Relaxed structures from a DFT study of Os on Nb's site at the 1/2⟨111⟩ edge dislocation in Nb (Im-3m)

They can include metastable forms and reference structures, such as a clean host or a free molecule. Learned potentials proposed many of the starting structures, and made any amorphous part.

The defect in the dipole's cell (Nb413Os), relaxed in PBEsol with the first 230 atoms held:
414
Lattice="32.6508 0 0 0.5205 27.8185 -2.6723 0 0 8.0168" pbc="T T T"
Nb 25.284 17.039 -1.354
Nb 22.582 17.095 -1.353
Nb 23.793 21.912 -1.389
Nb 20.648 22.086 -1.402
Nb 17.668 22.239 -1.383
Nb 23.89 26.363 -1.35
Nb 20.927 26.477 -1.362
Nb 17.927 26.644 -1.361
Nb 14.924 26.809 -1.356
Nb 19.906 17.304 -1.349
Nb 17.246 17.505 -1.334
Nb 26.84 26.405 -1.327
Nb 3.302 5.685 -0.053
Nb 6.39 5.885 -0.086
Nb 21.847 19.557 -0.133
Nb 19.237 19.814 -0.052
Nb 19.835 24.319 -0.05
Nb 24.354 0.816 -0.009
Nb 21.44 0.858 -0.006
Nb 27.271 0.87 -0.011
Nb 18.482 0.978 -0.004
Nb 15.481 1.141 0.003
Nb 12.477 1.31 0.004
Nb 21.5 5.403 -0.008
Nb 24.36 5.384 -0.013
Nb 27.224 5.407 -0.016
Nb 18.624 5.462 0.002
Nb 30.104 5.469 -0.021
Nb 0.351 5.561 -0.037
Nb 15.724 5.557 0.021
Nb 12.765 5.692 0.037
Nb 21.573 10.046 -0.038
Nb 24.371 10.016 -0.019
Nb 27.172 10.042 0.006
Nb 18.805 10.137 -0.041
Nb 29.946 10.129 0.016
Nb 16.091 10.279 -0.03
Nb 13.425 10.468 -0.014
Nb 24.377 14.71 -0.019
Nb 21.621 14.776 -0.034
Nb 27.14 14.761 -0.001
Nb 18.927 14.946 -0.017
Nb 16.256 15.135 0.001
Nb 24.396 19.438 -0.031
Nb 25.882 24.14 0.009
Nb 22.866 24.154 -0.032
Nb 16.822 24.494 -0.044
Nb 9.659 5.895 0.06
Nb 4.67 8.166 1.25
Nb 7.227 8.385 1.241
Nb 20.5 3.145 1.339
Nb 23.394 3.094 1.328
Nb 26.281 3.11 1.319
Nb 17.57 3.249 1.349
Nb 29.187 3.184 1.31
Nb 32.135 3.3 1.299
Nb 2.482 3.455 1.286
Nb 5.515 3.633 1.29
Nb 8.533 3.694 1.328
Nb 20.587 7.726 1.312
Nb 23.418 7.691 1.316
Nb 26.255 7.699 1.328
Nb 29.085 7.746 1.334
Nb 17.778 7.8 1.318
Nb 31.895 7.833 1.331
Nb 15.009 7.916 1.344
Nb 2.006 7.959 1.305
Nb 20.691 12.442 1.295
Nb 23.449 12.367 1.309
Nb 26.223 12.377 1.333
Nb 28.975 12.471 1.346
Nb 17.977 12.588 1.302
Nb 15.299 12.77 1.318
Nb 23.482 17.05 1.316
Nb 26.185 17.077 1.317
Nb 20.791 17.225 1.321
Nb 18.135 17.444 1.333
Nb 24.929 21.908 1.348
Nb 21.684 22.006 1.252
Nb 18.651 22.197 1.285
Nb 21.92 26.427 1.311
Nb 24.873 26.358 1.333
Nb 27.831 26.449 1.347
Nb 18.929 26.586 1.311
Nb 15.924 26.755 1.314
Nb 14.587 3.4 1.363
Nb 11.556 3.588 1.361
Nb 12.324 8.103 1.392
Nb 9.76 8.363 1.449
Nb 22.695 19.476 2.53
Nb 31.067 5.497 2.647
Nb 1.327 5.598 2.631
Nb 4.307 5.744 2.611
Nb 7.445 5.911 2.619
Nb 22.504 10.029 2.639
Nb 19.723 10.1 2.63
Nb 16.988 10.227 2.637
Nb 22.532 14.739 2.639
Nb 19.82 14.884 2.649
Nb 20.125 19.745 2.602
Nb 17.428 19.921 2.644
Nb 20.848 24.253 2.623
Nb 17.82 24.44 2.623
Nb 22.415 0.834 2.666
Nb 25.322 0.824 2.663
Nb 19.474 0.93 2.667
Nb 28.252 0.904 2.662
Nb 16.484 1.085 2.673
Nb 13.477 1.254 2.675
Nb 19.585 5.438 2.669
Nb 22.454 5.392 2.662
Nb 25.314 5.388 2.658
Nb 28.182 5.424 2.655
Nb 16.697 5.521 2.687
Nb 13.761 5.641 2.702
Nb 10.708 5.841 2.738
Nb 25.306 10.019 2.662
Nb 28.101 10.064 2.683
Nb 30.86 10.171 2.688
Nb 14.311 10.4 2.653
Nb 11.655 10.622 2.663
Nb 25.303 14.714 2.66
Nb 17.146 15.073 2.667
Nb 25.23 19.433 2.723
Nb 23.873 24.131 2.653
Nb 26.89 24.174 2.693
Nb 5.519 8.267 3.889
Nb 22.733 21.94 3.919
Nb 21.468 3.121 4.008
Nb 24.356 3.092 3.997
Nb 27.246 3.13 3.988
Nb 18.552 3.208 4.018
Nb 30.165 3.218 3.98
Nb 0.478 3.348 3.967
Nb 15.587 3.345 4.031
Nb 12.568 3.525 4.036
Nb 6.523 3.672 3.973
Nb 9.539 3.677 4.014
Nb 21.529 7.71 3.985
Nb 24.364 7.689 3.992
Nb 27.2 7.711 4.003
Nb 18.711 7.77 3.987
Nb 30.025 7.771 4.008
Nb 0.172 7.871 3.996
Nb 15.926 7.873 4.006
Nb 2.905 8.016 3.965
Nb 13.208 8.029 4.043
Nb 8.07 8.384 3.988
Nb 21.606 12.408 3.969
Nb 24.373 12.36 3.989
Nb 27.144 12.4 4.012
Nb 18.876 12.534 3.97
Nb 16.19 12.708 3.986
Nb 24.383 17.029 3.989
Nb 21.682 17.154 3.994
Nb 19.022 17.378 4
Nb 16.354 17.561 4.016
Nb 19.643 22.148 3.95
Nb 16.693 22.278 3.967
Nb 22.907 26.388 3.986
Nb 25.856 26.374 4.014
Nb 19.931 26.53 3.982
Nb 16.925 26.699 3.984
Nb 10.613 8.295 4.126
Nb 26.003 21.923 4.066
Nb 23.555 19.439 5.239
Nb 20.999 19.66 5.246
Nb 23.385 0.819 5.338
Nb 26.294 0.843 5.334
Nb 20.46 0.89 5.339
Nb 29.24 0.946 5.333
Nb 17.484 1.03 5.343
Nb 14.479 1.197 5.348
Nb 20.543 5.418 5.339
Nb 23.407 5.386 5.333
Nb 26.268 5.395 5.329
Nb 29.142 5.445 5.326
Nb 32.032 5.528 5.313
Nb 2.31 5.639 5.299
Nb 5.342 5.82 5.266
Nb 23.437 10.02 5.318
Nb 26.24 10.027 5.343
Nb 20.645 10.069 5.304
Nb 17.893 10.18 5.306
Nb 15.199 10.337 5.321
Nb 12.541 10.544 5.335
Nb 23.452 14.719 5.317
Nb 26.226 14.729 5.34
Nb 20.717 14.826 5.315
Nb 18.036 15.011 5.334
Nb 18.34 19.873 5.304
Nb 24.876 24.126 5.34
Nb 21.859 24.197 5.301
Nb 18.825 24.383 5.294
Nb 15.83 24.543 5.306
Nb 17.661 5.49 5.352
Nb 14.746 5.596 5.37
Nb 11.752 5.76 5.393
Nb 8.58 5.912 5.356
Nb 29.026 10.093 5.359
Nb 31.768 10.217 5.36
Nb 26.088 19.455 5.444
Nb 31.147 3.257 6.648
Nb 1.477 3.4 6.634
Nb 3.794 8.084 6.621
Nb 6.368 8.347 6.551
Nb 22.526 12.383 6.646
Nb 19.78 12.485 6.64
Nb 22.432 3.104 6.676
Nb 25.318 3.097 6.667
Nb 19.529 3.174 6.687
Nb 28.215 3.155 6.657
Nb 16.581 3.294 6.699
Nb 13.58 3.459 6.709
Nb 10.547 3.64 6.699
Nb 7.53 3.692 6.659
Nb 19.647 7.746 6.658
Nb 22.473 7.699 6.658
Nb 25.31 7.691 6.669
Nb 28.143 7.726 6.677
Nb 16.848 7.834 6.669
Nb 30.961 7.8 6.679
Nb 1.093 7.912 6.66
Nb 14.101 7.968 6.701
Nb 8.903 8.386 6.742
Nb 25.299 12.364 6.67
Nb 28.062 12.431 6.688
Nb 17.082 12.647 6.652
Nb 14.409 12.833 6.669
Nb 11.458 8.194 6.768
Nb 27.982 17.199 -1.357
Nb 30.642 17.42 -1.367
Nb 0.681 17.596 -1.373
Nb 3.417 17.722 -1.374
Nb 14.756 22.343 -1.364
Nb 11.872 22.406 -1.35
Nb 11.95 26.941 -1.353
Nb 6.121 26.962 -1.351
Nb 9.027 26.997 -1.352
Nb 14.545 17.659 -1.32
Nb 6.176 17.832 -1.336
Nb 8.988 17.809 -1.332
Nb 11.787 17.768 -1.317
Nb 27.055 21.978 -1.278
Nb 30.111 22.168 -1.315
Nb 3.29 22.35 -1.343
Nb 33.054 22.272 -1.326
Nb 6.137 22.369 -1.32
Nb 9.002 22.427 -1.345
Nb 29.826 26.547 -1.328
Nb 32.833 26.707 -1.333
Nb 3.176 26.851 -1.346
Nb 30.234 0.992 -0.014
Nb 0.584 1.144 -0.025
Nb 3.587 1.306 -0.031
Nb 6.557 1.436 -0.031
Nb 9.504 1.443 -0.003
Nb 32.67 10.269 0.012
Nb 2.694 10.452 0.001
Nb 5.356 10.674 -0.002
Nb 10.76 10.69 -0.009
Nb 8.058 10.795 -0.006
Nb 29.844 14.926 -0.014
Nb 32.522 15.12 -0.028
Nb 2.565 15.3 -0.033
Nb 13.564 15.309 0.016
Nb 5.293 15.423 -0.027
Nb 10.825 15.431 0.016
Nb 8.053 15.474 -0.008
Nb 29.542 19.787 0.021
Nb 32.266 19.936 -0.013
Nb 2.457 20.03 -0.025
Nb 16.509 19.963 -0.017
Os 5.228 20.093 -0.02
Nb 8.012 20.124 -0.007
Nb 10.894 20.116 0.003
Nb 13.718 20.063 0.001
Nb 28.918 24.283 0.027
Nb 31.945 24.45 0.019
Nb 2.266 24.575 0.006
Nb 13.858 24.625 -0.031
Nb 5.172 24.669 -0.002
Nb 8.049 24.711 -0.012
Nb 10.939 24.7 -0.02
Nb 26.942 19.525 0.102
Nb 31.685 12.632 1.341
Nb 1.713 12.82 1.331
Nb 4.395 13.005 1.319
Nb 12.622 12.961 1.338
Nb 7.13 13.111 1.321
Nb 9.903 13.093 1.342
Nb 28.869 17.277 1.316
Nb 31.531 17.485 1.301
Nb 1.585 17.639 1.293
Nb 15.453 17.613 1.349
Nb 4.35 17.787 1.28
Nb 7.119 17.807 1.321
Nb 9.917 17.803 1.343
Nb 1.37 22.304 1.336
Nb 4.258 22.339 1.303
Nb 15.721 22.313 1.302
Nb 7.099 22.414 1.327
Nb 9.954 22.423 1.323
Nb 12.829 22.391 1.32
Nb 30.829 26.601 1.342
Nb 1.184 26.757 1.334
Nb 4.162 26.897 1.326
Nb 12.933 26.903 1.318
Nb 7.091 26.982 1.321
Nb 9.997 26.99 1.318
Nb 12.709 17.737 1.357
Nb 28.099 22.056 1.376
Nb 31.097 22.206 1.354
Nb 1.585 1.197 2.644
Nb 4.58 1.353 2.639
Nb 7.538 1.457 2.649
Nb 0.763 15.178 2.641
Nb 3.466 15.346 2.642
Nb 6.211 15.451 2.648
Nb 0.551 19.972 2.645
Nb 3.351 20.06 2.641
Nb 6.15 20.111 2.617
Nb 14.839 24.587 2.638
Nb 11.911 24.684 2.65
Nb 31.233 1.039 2.653
Nb 10.488 1.406 2.674
Nb 0.914 10.324 2.68
Nb 3.579 10.525 2.669
Nb 6.256 10.73 2.668
Nb 8.959 10.784 2.668
Nb 28.048 14.808 2.669
Nb 30.736 14.992 2.652
Nb 14.465 15.255 2.685
Nb 11.745 15.397 2.691
Nb 8.987 15.46 2.678
Nb 27.785 19.626 2.744
Nb 30.439 19.847 2.681
Nb 14.65 20.035 2.671
Nb 9.003 20.129 2.662
Nb 11.837 20.103 2.673
Nb 29.931 24.345 2.699
Nb 32.938 24.502 2.686
Nb 3.236 24.618 2.678
Nb 6.132 24.69 2.664
Nb 9.02 24.729 2.663
Nb 3.492 3.515 3.958
Nb 29.884 12.52 4.018
Nb 32.58 12.693 4.01
Nb 2.603 12.881 3.999
Nb 13.517 12.898 4.004
Nb 5.299 13.055 3.987
Nb 8.056 13.115 4.001
Nb 10.818 13.062 4.019
Nb 27.089 17.132 3.986
Nb 29.756 17.354 3.984
Nb 32.432 17.543 3.971
Nb 2.502 17.69 3.966
Nb 13.629 17.702 4.028
Nb 5.261 17.78 3.979
Nb 8.046 17.817 4.004
Nb 10.849 17.788 4.024
Nb 29.114 22.119 4.036
Nb 32.083 22.244 4.022
Nb 2.337 22.329 4.002
Nb 5.198 22.394 4
Nb 8.044 22.422 4.002
Nb 10.908 22.42 3.996
Nb 13.791 22.369 3.988
Nb 28.827 26.497 4.018
Nb 31.83 26.656 4.012
Nb 2.181 26.81 4.002
Nb 5.144 26.935 3.996
Nb 13.925 26.859 3.991
Nb 8.06 27.001 3.994
Nb 10.971 26.97 3.992
Nb 32.232 1.093 5.322
Nb 2.586 1.252 5.315
Nb 5.571 1.401 5.31
Nb 11.481 1.36 5.348
Nb 8.521 1.46 5.331
Nb 1.805 10.385 5.349
Nb 4.464 10.602 5.341
Nb 9.859 10.744 5.338
Nb 7.157 10.776 5.338
Nb 28.949 14.865 5.335
Nb 31.627 15.055 5.32
Nb 1.656 15.236 5.309
Nb 4.379 15.392 5.316
Nb 7.136 15.464 5.328
Nb 31.347 19.896 5.343
Nb 1.475 20.005 5.329
Nb 15.584 20.002 5.336
Nb 7.109 20.122 5.34
Nb 12.775 20.085 5.346
Nb 4.208 24.642 5.349
Nb 7.094 24.71 5.334
Nb 9.977 24.718 5.329
Nb 12.881 24.656 5.318
Nb 15.362 15.197 5.351
Nb 9.906 15.45 5.355
Nb 12.656 15.357 5.363
Nb 28.656 19.714 5.385
Nb 4.306 20.081 5.36
Nb 9.938 20.125 5.352
Nb 27.904 24.223 5.37
Nb 30.937 24.402 5.368
Nb 1.271 24.55 5.35
Nb 4.505 3.578 6.63
Nb 30.787 12.574 6.689
Nb 0.82 12.754 6.68
Nb 3.498 12.948 6.668
Nb 11.723 13.016 6.689
Nb 6.212 13.091 6.66
Nb 8.98 13.113 6.681

The defect in the perfect supercell (Nb215Os), relaxed in PBEsol with the first 40 atoms held:
216
Lattice="22.6749 0 0 11.3375 20.8283 4.0084 0 0 8.0168" pbc="T T T"
Nb 14.172 0 0
Nb 15.117 0 2.672
Nb 15.117 9.257 2.672
Nb 9.448 13.886 2.672
Nb 12.282 13.886 2.672
Nb 15.117 13.886 2.672
Nb 17.951 13.886 2.672
Nb 14.172 2.314 4.008
Nb 14.172 6.943 4.008
Nb 14.172 11.571 4.008
Nb 22.675 16.2 4.008
Nb 25.509 16.2 4.008
Nb 28.344 16.2 4.008
Nb 13.227 0 5.345
Nb 13.227 9.257 5.345
Nb 10.393 13.886 5.345
Nb 13.227 13.886 5.345
Nb 16.061 13.886 5.345
Nb 18.896 13.886 5.345
Nb 24.565 18.514 5.345
Nb 27.399 18.514 5.345
Nb 12.282 11.571 6.681
Nb 15.117 11.571 6.681
Nb 20.785 16.2 6.681
Nb 23.62 16.2 6.681
Nb 26.454 16.2 6.681
Nb 29.288 16.2 6.681
Nb 14.172 9.257 8.017
Nb 11.338 13.886 8.017
Nb 14.172 13.886 8.017
Nb 17.006 13.886 8.017
Nb 25.509 18.514 8.017
Nb 13.227 11.571 9.353
Nb 16.061 11.571 9.353
Nb 21.73 16.2 9.353
Nb 24.565 16.2 9.353
Nb 27.399 16.2 9.353
Nb 30.233 16.2 9.353
Nb 23.62 18.514 10.689
Nb 26.454 18.514 10.689
Nb 8.494 0.009 0.002
Nb 11.334 0.003 0
Nb 4.714 2.327 1.341
Nb 7.544 2.323 1.337
Nb 10.386 2.316 1.34
Nb 13.227 2.315 1.337
Nb 16.063 2.315 1.334
Nb 18.9 2.32 1.332
Nb 21.741 2.321 1.33
Nb 1.906 2.361 1.311
Nb 4.715 6.931 1.337
Nb 7.545 6.934 1.336
Nb 10.385 6.941 1.34
Nb 13.226 6.943 1.337
Nb 3.758 4.63 2.637
Nb 0.948 0.011 2.674
Nb 3.775 0.018 2.67
Nb 6.613 0.002 2.68
Nb 9.444 0.003 2.675
Nb 12.279 0.002 2.673
Nb 17.957 0.004 2.67
Nb 20.793 0.004 2.67
Nb 6.607 4.629 2.67
Nb 9.444 4.628 2.674
Nb 12.279 4.629 2.675
Nb 15.117 4.628 2.671
Nb 17.959 4.629 2.669
Nb 20.802 4.628 2.658
Nb 23.627 4.628 2.662
Nb 23.624 9.246 2.673
Nb 26.451 9.241 2.668
Nb 6.613 9.256 2.676
Nb 9.444 9.254 2.675
Nb 12.278 9.255 2.673
Nb 17.956 9.254 2.67
Nb 20.793 9.253 2.669
Nb 20.786 13.886 2.672
Nb 23.62 13.881 2.674
Nb 2.834 2.326 4.008
Nb 5.653 2.327 4.016
Nb 8.49 2.32 4.012
Nb 11.333 2.316 4.012
Nb 17.011 2.316 4.004
Nb 19.853 2.32 4.004
Nb 22.689 2.326 4.002
Nb 5.654 6.932 4.013
Nb 8.49 6.937 4.013
Nb 11.333 6.941 4.012
Nb 17.011 6.941 4.005
Nb 19.853 6.938 4.004
Nb 22.69 6.931 4.001
Nb 25.509 6.932 4.008
Nb 8.501 11.57 4.008
Nb 11.336 11.571 4.009
Nb 17.007 11.571 4.007
Nb 19.843 11.57 4.007
Nb 22.676 11.568 4.008
Nb 25.509 11.562 4.007
Nb 28.341 11.567 4.007
Nb 11.34 16.203 4.01
Nb 14.173 16.205 4.009
Nb 17.005 16.204 4.007
Nb 19.839 16.203 4.01
Nb 31.18 16.202 4.009
Nb 1.893 0.016 5.347
Nb 4.72 0.012 5.344
Nb 7.551 0.004 5.348
Nb 10.387 0.003 5.347
Nb 16.066 0.002 5.344
Nb 18.899 0.003 5.341
Nb 21.731 0.001 5.34
Nb 10.385 4.628 5.347
Nb 13.227 4.629 5.345
Nb 16.064 4.628 5.341
Nb 18.9 4.629 5.342
Nb 21.736 4.629 5.346
Nb 24.568 9.24 5.347
Nb 27.396 9.247 5.341
Nb 7.551 9.253 5.346
Nb 10.387 9.254 5.346
Nb 16.065 9.255 5.344
Nb 18.9 9.255 5.341
Nb 21.73 9.256 5.337
Nb 7.557 13.886 5.344
Nb 21.732 13.884 5.346
Nb 24.565 13.883 5.346
Nb 27.398 13.882 5.342
Nb 10.396 18.52 5.345
Nb 13.227 18.524 5.346
Nb 16.058 18.526 5.344
Nb 18.893 18.518 5.345
Nb 21.727 18.517 5.344
Nb 30.235 18.516 5.344
Nb 4.716 4.63 5.354
Nb 7.541 4.629 5.358
Nb 24.585 4.628 5.378
Nb 6.602 2.321 6.686
Nb 9.443 2.32 6.685
Nb 12.281 2.315 6.682
Nb 15.118 2.314 6.679
Nb 17.958 2.316 6.676
Nb 20.798 2.323 6.679
Nb 23.627 2.327 6.677
Nb 3.76 2.364 6.706
Nb 3.762 6.896 6.705
Nb 6.602 6.937 6.685
Nb 9.444 6.938 6.684
Nb 12.281 6.942 6.682
Nb 15.117 6.942 6.679
Nb 17.958 6.942 6.676
Nb 20.799 6.935 6.679
Nb 23.629 6.93 6.676
Nb 6.61 11.565 6.68
Nb 9.446 11.569 6.681
Nb 17.954 11.569 6.681
Nb 20.789 11.568 6.68
Nb 23.623 11.56 6.681
Nb 26.454 11.562 6.678
Nb 9.449 16.2 6.681
Nb 12.284 16.204 6.683
Nb 15.116 16.204 6.679
Nb 17.95 16.202 6.679
Nb 0.01 0.015 8.017
Nb 2.834 0.015 8.017
Nb 5.657 0.017 8.018
Nb 17.01 0.003 8.016
Nb 19.85 0.009 8.015
Os 2.833 4.629 8.016
Nb 5.612 4.628 8.022
Nb 8.497 4.629 8.022
Nb 11.335 4.628 8.019
Nb 14.172 4.628 8.017
Nb 17.009 4.628 8.014
Nb 19.846 4.628 8.011
Nb 22.73 4.63 8.011
Nb 5.659 9.242 8.015
Nb 8.494 9.249 8.019
Nb 19.849 9.249 8.014
Nb 22.687 9.241 8.016
Nb 25.509 9.242 8.016
Nb 11.334 9.254 8.017
Nb 17.01 9.254 8.017
Nb 8.501 13.883 8.016
Nb 19.842 13.883 8.015
Nb 22.677 13.882 8.018
Nb 25.509 13.881 8.016
Nb 28.342 13.882 8.015
Nb 11.34 18.518 8.017
Nb 14.172 18.525 8.017
Nb 17.005 18.518 8.017
Nb 19.838 18.516 8.018
Nb 22.674 18.515 8.018
Nb 28.345 18.515 8.016
Nb 31.18 18.516 8.017
Nb 18.9 6.938 9.349
Nb 21.741 6.936 9.347
Nb 24.582 6.894 9.327
Nb 16.063 6.942 9.351
Nb 7.556 11.569 9.352
Nb 10.39 11.569 9.353
Nb 18.899 11.569 9.352
Nb 21.735 11.563 9.352
Nb 24.564 11.562 9.354
Nb 27.396 11.561 9.351
Nb 10.395 16.202 9.354
Nb 13.229 16.203 9.355
Nb 16.061 16.205 9.351
Nb 18.895 16.2 9.353
Nb 26.453 13.883 10.687
Nb 29.287 13.883 10.687
Nb 12.285 18.525 10.69
Nb 15.117 18.524 10.687
Nb 17.946 18.523 10.69
Nb 20.782 18.517 10.69
Nb 29.291 18.517 10.689
Nb 32.125 18.516 10.69
